Simulation summary

triclinic ordered Hf0.5Ti0.5O2 (P-1) by r2SCAN with HSE06 band edges (remark: only lower bounds) => p-type Fermi-level pinning energy relative to the valence band maximum 1.40 eV
monoclinic ordered Mg0.5Cd0.5Te0.25Se0.75 (C2) by r2SCAN+rVV10 with HSE06 band edges => p-type Fermi-level pinning energy relative to the valence band maximum 0.14 eV, n-type doping limit below the CBM -0.30 eV
double perovskite ErNaCs2Cl6 by r2SCAN+rVV10 with HSE06 band edges (remark: only lower bounds) => p-type Fermi-level pinning energy relative to the valence band maximum 0.46 eV, n-type doping limit below the CBM 0.76 eV
monoclinic BiAc2Rb3S6 (C2/m) by r2SCAN+rVV10 with HSE06 band edges => p-type Fermi-level pinning energy relative to the valence band maximum 0.88 eV, n-type doping limit below the CBM 1.43 eV
zinc-blende gallium mononitride (F-43m) by r2SCAN with HSE06 band edges => p-type Fermi-level pinning energy relative to the valence band maximum 0.06 eV, n-type doping limit below the CBM -1.53 eV
PbTi2O6 (C2/m) by r2SCAN with HSE06 band edges (remark: only lower bounds) => p-type Fermi-level pinning energy relative to the valence band maximum 1.34 eV, n-type doping limit below the CBM -0.43 eV
tetragonal ordered ZnGe0.5Si0.5P2 (I-4) by r2SCAN with HSE06 band edges => p-type Fermi-level pinning energy relative to the valence band maximum -0.04 eV, n-type doping limit below the CBM 0.08 eV
rhombohedral ScSbSe3 (R3m) by r2SCAN+rVV10 with HSE06 band edges => p-type Fermi-level pinning energy relative to the valence band maximum -0.50 eV, n-type doping limit below the CBM 0.94 eV